formula & system & method & remark & result \\
\hline
gas-phase ligand exchange Ru(acac)3 + BH3 → RuH(acac)2 + BH2OC(CH3)(CHC(CH3)(O)) & acac: acetylacetonate & ωB97M-V//ωB97X-D3(BJ) & not checked against measurements & H(products) − H(reactants) at 298 K -70.4 kJ mol⁻¹; reaction Gibbs free energy (T = 100 °C, p = 1 bar) -86.7 kJ mol⁻¹; reaction Gibbs free energy (T = 200 °C, p = 1 bar) -91.7 kJ mol⁻¹; reaction Gibbs free energy (T = 300 °C, p = 1 bar) -96.7 kJ mol⁻¹; reaction Gibbs free energy (T = 400 °C, p = 1 bar) -101.7 kJ mol⁻¹ \\
aqueous H$_2$O$_2$ etch step on an oxidized Ge nitride surface (cluster GeF$_3$-NH$_2$, Ge-N bond broken, O-O bond kept) & associative attack at 1 molar etchant, with 3 more water molecules included explicitly & ωB97M-V/SMD//B3LYP-D4 & this method missed its lab check; the change with temperature is unreliable & free energy of activation ΔG$_{act}$ (80 °C, max. rise from reactants or any prior minimum) 86.5 kJ mol⁻¹; log10 of the per-bond transition state theory rate in s⁻¹ at 80 °C in 1 M etchant 0.1 \\
H-terminated Si(100)-(2×1) (one H per dimer atom) & one impact of a neutral 25 eV Kr atom, normal incidence at 0 K, aimed 0.1 Å off the highest Si, the path missing an H 1.4 Å above the top by 0.58 Å and a top-level Si by 0.10 Å, z measured downward from the host's highest atom, negative above it & r²SCAN molecular dynamics & one trajectory, not a mean & slab kinetic energy at 435.9 fs 4.72 eV \\
HfSSe-GaSe heterobilayer in AbbA CbA stacking with HfSSe uppermost, its S atoms at the interface, Hf in the middle and Se outermost & stacking written from the bottom layer up, anion sites capitalized, lattice mismatch fully accommodated by strain & rev-vdW-DF2 & not checked against measurements; sensitive to the choice of valence shells & ΔE vs. AbbA BaC stacking -13.40 meV per unit cell; vertical separation between the closest atomic planes of neighboring layers 3.079 Å \\
slab model of the monoclinic Hf$_{0.5}$Zr$_{0.5}$O$_2$ (110) surface (P21/c, free-standing, 8 cation layers) & layered Hf/Zr ordering, 3 adsorbed HCl per face, 38 Å² surface cell & one-shot HSE06 on r²SCAN+rVV10 orbitals and geometries & not checked against measurements; sensitive to the arrangement of H; the k-mesh can miss a band edge & ionization energy of the surface with the higher vacuum level 8.81 eV; ionization energy (IE) on the side with the lower vacuum energy 8.68 eV; electron affinity referenced to the higher of the slab's two vacuum levels 3.92 eV; E$_{EA}$ on the low-vacuum-level side of the slab 3.79 eV; calculated VBM–CBM gap (counting any surface states) 4.89 eV \\
amorphous oxide of Ga and Zn in the atomic ratio 1:1 & O atom (neighbours Ga at 1.93 Å (which has 4 O), Ga at 1.94 Å (4 O), Ga at 1.97 Å (4 O), Zn at 2.20 Å (4 O); 1.89 Å from the defect) at an O vacancy (charge +2; the missing O was bonded to 2 Ga and 1 Zn; nearest metals Ga at 1.7 Å, Ga at 2.0 Å, Zn at 2.3 Å, Ga at 2.6 Å and Ga at 2.7 Å) & HSE06 ΔSCF on r²SCAN geometries & not checked against measurements; a learned potential made the glass; without the cell's charged background, about 0.2 eV higher per unit of positive charge & ΔBE(O 1s) relative to the O mean in the defect-free film 1.12 eV \\
H$_3$PO$_4$-assisted hydrolysis of the Si–N bond in the silicon nitride cluster model Si(NHSiH$_3$)$_2$(NH$_2$)-NHSiH$_3$ in aqueous solution & associative attack at 1 molar etchant, with 3 more water molecules included explicitly & ωB97M-V/SMD//B3LYP-D4 & this method missed its lab check; another of the molecules may react from a side branch more easily; ωB97M-V's Si-N barriers are far below those from measured etch rates & gas-phase ΔE$_{el}$ part of the activation Gibbs energy at 25 °C 62.7 kJ mol⁻¹; continuum solvation term of the activation Gibbs energy ΔG‡ at 25 °C -41.9 kJ mol⁻¹; ΔZPE term of the free-energy barrier ΔG‡ at 25 °C 6.4 kJ mol⁻¹; thermal enthalpy term in the activation free energy at 25 °C -3.5 kJ mol⁻¹; −TΔS contribution to ΔG‡ at 25 °C 9.3 kJ mol⁻¹ \\
reaction in which HF, acting with the H$_3$O⁺ cation, splits the Sn–O bond of Sn(OH)$_3$–OSi(OH)$_3$ (a cluster model of tin silicate) in water & with 3 extra waters treated explicitly, 1 mol L⁻¹ preassembled etchant, metal first coordinates the incoming group & PBE0-D3(BJ)/SMD//B3LYP-D4 & this method missed its lab check; the change with temperature is unreliable; the metal has fewer neighbors than in many solids, so may react far more easily than its film; the metal may hold too few waters; ωB97M-V's barriers on metals are below measured ones; forms with a further bridge, which can be much lower, were left out & log10 k (Eyring, per bond, k in s⁻¹, 80 °C, 1 M preassociated etchant) 2.5 \\